Computed values

According to PBE0-D3(BJ)//ωB97X-D3(BJ), the gas-phase abstraction reaction of ReCl5 with CH3 to give ReCl4 and CH3Cl (remark: the same calculation in ωB97M-V missed its lab check on transition metals' reaction enthalpies; strong spin-orbit coupling is left out) has a reaction enthalpy at 298 K of -85.8 kJ/mol.